Simulation summary

At the r²SCAN level, Hf3TaPd2Si4 (Cm) shows a mean Hf–neighbor distance (15 nearest neighbors) of 3.037 angstrom and a mean Ta–neighbor distance (15 nearest neighbors) of 3.027 angstrom.